Simulation summary

Compound	Space group	Theory	Density of states within about 0.2 eV of the Fermi energy [states/eV per atom]	G_VRH [GPa]	Hill Young's modulus EH [GPa]	Elastic stiffness coefficient c11 [GPa]	Elastic stiffness coefficient c12 [GPa]	Elastic stiffness coefficient c13 [GPa]
tetragonal MoPtZn	P4mm, #99	DFT (PBEsol)	0.599	100.2	257.9	452.8	57.27	146.3